Simulation summary

Compound  Case  Method  Remark  Core-level O 1s binding-energy shift (relative to the same atom without the defect) [eV]
Si(001)/SiO2/HfO2 stack  O atom (bonded to 2 Si at 1.61 to 1.64 Å with an angle of 140°; 3.5 Å from the defect's centre; 0.8 Å into the amorphous SiO2 from the Si/SiO2 interface at the channel's lower face) at a Si dangling bond (backed by three Si) (charge 0; spin moment 1 μB; 0.7 Å into the Si from the Si/SiO2 interface at the channel's lower face) in a stack  HSE06 ΔSCF  atoms' shifts narrowly missed their lab check; one small model of the interface; the mean of any spin-split line  -0.04